Task: estimate the PBE+D3(BJ) result for a 2D slab of BiSbN2F2.
Answer: ionization potential (IP) 6.31 eV

Task: estimate the PBE result for a sheet of CoNbS4 (+1.5% uniaxial strain along a shortest lattice vector, other dimensions held).
Answer: ionization potential (IP) 5.29 eV

Task: estimate the PBEsol result for a sheet of Hf2TiS6 (+1.5% biaxial strain in its plane).
Answer: ionization potential (IP) 6.23 eV

Q: What does r2SCAN give for a sheet of WMoO6 (-1.2% uniaxial strain along a shortest lattice vector) (remark: doubtful)?
A: The ionization potential (IP) is 8.56 eV.